With r2SCAN+rVV10, we obtain for N adsorbed on clean Ru(0001), coverage 15.9 nm⁻² (0.76 nm^2 surface supercell) (remark: a rebuilt layer, which a real surface needn't reach; from a provisional projection) a bond-averaged N-Ru ICOHP for added N atoms with Ru coordination number 3 of -5.13 eV and a ⟨ICOBI⟩(N–Ru), added N, CN_Ru = 3 of 0.77.